Simulation summary

Task: estimate the HISS result for interstitial O near the interface of amorphous SiO2 on amorphous InGaZnO4 (1.6 Å into the amorphous SiO2 from interface 2, bonded to 2 O at charge +2, bonded to 2 Si at charge -2) (remark: one site in one model; shallow levels aren't counted; the defect moves or rebonds away from this site; its depth differs with its charge).
Answer: stable charge with the Fermi level at the VBM of amorphous InGaZnO4 1 e and stable charge with the Fermi level at the CBM of amorphous InGaZnO4 -2 e